DFT results

formula & space group & case & theory & remark & result \\
\hline
bare Ru(0001) & - & reaction TiCl4 → TiCl4* (between the inhibitors) at a full inhibitor layer of bis(dimethylamino)dimethylsilane (bound by SiMe2(NMe2)2 → SiC6H17N2* + ½ H2; 1.9 per nm²), 1.57 nm² cell & rev-vdW-DF2//r2SCAN+rVV10 & not checked against measurements; the adsorbed precursor is ionized, so this holds only at about one per cell; the inhibitors move aside, over an unknown barrier; the top may be a constrained point on the way into the layer & reaction barrier from the adsorbed state 0.38 eV \\
amorphous InGaZnO4 with 6.9 OH groups/nm² & - & O atom (bonded to C, and to Ga of the surface; accepting an H bond from O) of intact adsorbed hexafluoroacetylacetone (enol), 0.86 nm⁻² coverage & r2SCAN ΔSCF on r2SCAN+rVV10 geometries & its lab check passed, but had no case like this; one small patch, and a learned potential made the glass; the surface is metastable, as it has a lower form; at best metastable, as a reacted form is lower; a bond of the surface opens & O 1s XPS peak position on a binding-energy scale zeroed at the adsorbate-free surface's vacuum level and calibrated with one measured line 536.89 eV; O 1s BE shift from the substrate signal 2.35 eV; O 1s initial-state shift vs. the substrate line 1.08 eV; final-state (screening) contribution to the O 1s binding energy shift from the substrate line 1.27 eV \\
wet-etch step in which HCl in water breaks the Sc-N bond of the ScN cluster model Sc(OH)2(H2O)-NHSc(OH)2(H2O) & - & with 3 extra waters treated explicitly, 1 mol L⁻¹ preassembled etchant, metal first coordinates the incoming group & ωB97M-V/C-PCM//B3LYP-D4 & this method missed its lab check; includes the metal's uptake of water; the metal may hold too few waters; forms with a further bridge, which can be much lower, were left out & ΔG_RC relative to isolated reactants (T = 25 °C) -151.1 kJ mol⁻¹; Gibbs free energy change at 25 °C from the separated reactants to transition state 1 (Sc-Cl bond-forming step) -103.3 kJ mol⁻¹; relative Gibbs energy ΔG of the intermediate (bond uncleaved, incoming non-water group bound to the metal, 25 °C, separated reactants as zero) -153.0 kJ mol⁻¹; relative Gibbs energy of TS2 (Sc-N cleavage and H transfer, 25 °C, separated reactants = 0) -82.2 kJ mol⁻¹; ΔG of the product complex vs. separated reactants (25 °C) -172.8 kJ mol⁻¹ \\
third transition state in the aqueous oxidation of the Ge-Si bond of Ge(OSiH3)2(SiH3)-SiH3 (a cluster model of SiGe under its native oxide) by HO2⁻ & - & 3 further explicit waters, etchant at 1 mol/L, multistep oxidation; at this point: Ge-O forms, O-O breaks and H transfer & B3LYP-D4/C-PCM & - & Ge–Si_LG distance (LG: leaving group) 2.979 angstrom; magnitude of the imaginary frequency ν‡ 266 1/cm; incipient Ge–O bond length 2.555 angstrom; angle of the bond being formed to the leaving-group bond 35 degrees \\
a-InGaZnO (In:Ga:Zn = 1:2:1) & - & Ga atom (bonded to 4 O; 3.21 Å from the defect) at interstitial H (charge -1; as H on metal; nearest metals Ga at 1.6 Å, Zn at 2.1 Å, Ga at 2.7 Å, Ga at 3.1 Å and Ga at 3.2 Å) & r2SCAN & not checked against measurements; a learned potential made the glass; usually not the lowest form at this charge; includes a lasting rearrangement of the glass; without the cell's charged background, about 0.2 eV higher per unit of positive charge; with the core hole its sign may differ & initial-state contribution to the Ga 1s binding energy shift from the average over Ga atoms in the defect-free film 0.22 eV; initial-state chemical shift of the Ga 1s XPS binding energy from the same atom's defect-free value 0.40 eV \\
cubic W & Im-3m, #229 & chlorine hopping between interstitial positions, at 1 bar Cl2, assuming a dilute solution and no compound formation & PBEsol + harmonic transition-state theory on rescaled r2SCAN geometries and vibrations & not checked against measurements & log10 permeability in atoms/(m·s) at 100 °C -90.7; log10 permeability in atoms/(m·s) at 400 °C -42.6; log10 permeability in atoms/(m·s) at 800 °C -20.3 \\
the 180° domain wall on (21-30) in wurtzite AgI & - & an IDB* with a kink every 2½ cells, whose step moves those kinks, at +3% biaxial strain across the polar axis & r2SCAN & not checked against measurements & γ_DW 29.1 mJ/m²; domain-wall sideways-motion barrier per unit area (entire wall advancing one step) 12.2 mJ/m²; change in polarization across the domain wall 37.0 μC/cm² \\
F on O's site in amorphous In-Ga-Zn oxide (In:Ga:Zn = 3:1:2) & - & at an O site originally bonded to Zn at 1.96 Å, Zn at 2.05 Å, In at 2.11 Å, In at 2.31 Å, Fermi level at the conduction band minimum, against ½F2 and ½O2 & HSE06 (relaxed in HSE06) & a learned potential made the glass; not checked against measurements; one site in one model & E_form, charge state +1 -1.40 eV; E_form, charge state -1 0.40 eV \\
free-standing (010) nanosheet of β-Ga2O3 (C2/m) containing 10 layers of cations & - & NH3 adsorbed on both surfaces at 2 per 69 Å² each, indexed to lattice parameters 12.2, 3.0 and 5.8 Å & LDA on r2SCAN+rVV10 geometries & not checked against measurements; sensitive to the arrangement of H & abs. face-to-face vacuum-level offset 0.00 eV \\
wurtzite AlN co-doped with Ca (16.7% of cation sites) and V (8.33% of cation sites) & - & relaxed lattice parameters and positions (zero stress), one Al36Ca8V4N48 SQS, no configurational averaging & r2SCAN+rVV10 & - & unit-cell volume per cation site 22.85 Å³; axial ratio 1.584; mean u parameter 0.3841 \\
cubic Ir & Fm-3m, #225 & free-standing 2.22 nm thick (111) film, thickness 10 ML, temperature 300 K, current direction [1-21] & PBEsol + non-self-consistent spin-orbit coupling on rescaled r2SCAN geometries & not checked against measurements & ballistic conductance normalised to width 46.5 G₀/nm; ballistic conductance normalised to cross-sectional area 1.63 ×10¹⁵ S/m²; specific ballistic conductance (G/A) divided by its bulk value 0.847; CRTA conductivity divided by the bulk value at identical τ 0.690 \\
β-Si3N4 & P63/m & C on N's site next to C on N's site, charge -1, spin 1/2, on the N site with 3 Si at a mean 1.73 Å and the N site with 3 Si at a mean 1.73 Å, about C3h symmetry, nucleus: Si with 4 N at 1.70 to 1.74 Å, 4.3 Å from the atom with the most spin, mean of 3 alike & DD-PBE0 on HSE06 geometries & this charge is never the stable one; the isotropic part lacks core polarization & ²⁹Si isotropic hf coupling (A_xx + A_yy + A_zz)/3 2.62 MHz; A_dip(²⁹Si) (A∥ = A_iso + 2A_dip) 0.17 MHz \\